We ran LAK on ZrHgS<sub>2</sub> [R-3m, rhombohedral] (remark: doubtful: it includes the strain energy of another functional's geometry) and found that its E<sub>f</sub> is -1.36 eV atom⁻¹.
We ran DFT-PBEsol on LiHg<sub>2</sub>TlSe<sub>4</sub> [I-42m, tetragonal] and found that its E<sub>f</sub> is -0.40 eV atom⁻¹.
We ran DFT (LDA) on Al<sub>5</sub>P<sub>3</sub>AsSb [R3m, rhombohedral] (remark: doubtful: it includes the strain energy of another functional's geometry) and found that its E<sub>f</sub> is -0.44 eV atom⁻¹.
We ran DFT-r2SCAN on BaLaAuS3 [Cmcm] and found that its E<sub>f</sub> is -1.90 eV atom⁻¹.
We ran optB88-vdW on AgZnSO<sub>4</sub>F [C2/c, monoclinic] (remark: doubtful: it includes the strain energy of another functional's geometry) and found that its E<sub>f</sub> is -1.48 eV atom⁻¹.
We ran MACE-MPA-0 (machine-learned potential) on Cs<sub>2</sub>Pb<sub>2</sub>STe<sub>2</sub> [C2/m, monoclinic] (remark: doubtful: it relaxed to a cell whose proportions differ from the given one's by over 8%) and found that its E<sub>f</sub> is -0.74 eV atom⁻¹.
We ran MS2 on Sr<sub>2</sub>YSbO<sub>6</sub> [C2/m, monoclinic] (remark: doubtful: it includes the strain energy of another functional's geometry) and found that its E<sub>f</sub> is -2.90 eV atom⁻¹.
When ScPdNiGa [F-43m, cubic] is calculated with DFT-r2SCAN, the E<sub>f</sub> is -0.70 eV atom⁻¹.
We ran WC on MgGaAlSe<sub>2</sub>Te<sub>2</sub> [P1, triclinic] (remark: doubtful: it includes the strain energy of another functional's geometry) and found that its E<sub>f</sub> is -0.65 eV atom⁻¹.
We ran vdW-DF3-opt1 on Ag<sub>4</sub>SiGeSe<sub>6</sub> [Cm, monoclinic] (remark: doubtful: it includes the strain energy of another functional's geometry) and found that its E<sub>f</sub> is -0.14 eV atom⁻¹.
When LiVSe<sub>3</sub> [Cm, monoclinic] is calculated with r2SCAN+D3(BJ)-ATM, the E<sub>f</sub> is -0.75 eV atom⁻¹.
When TiPt<sub>2</sub>Ge<sub>3</sub> [Pm, monoclinic] is calculated with PET-OMat-S (machine-learned potential), the E<sub>f</sub> is -0.42 eV atom⁻¹.